Experiment gives HgS (P3121) a size of the birefringence of 0.359 (cinnabar, at 589 nm) and a refractive index of 3.2 (red, hexagonal, at 589 nm, higher of two listed values). According to r2SCAN, of the electrons alone, at long wavelengths, cinnabar (HgS) (space group P3121, no. 152) has a birefringence of 0.306 and a refraction index of 2.765.
At the r2SCAN+rVV10 level, CaHgCl4 (space group P4/nbm) shows a calculated density of 4.26 g/cm³, an energy relative to competing phases of 34 meV per atom and a cohesive energy of 3.16 eV/atom.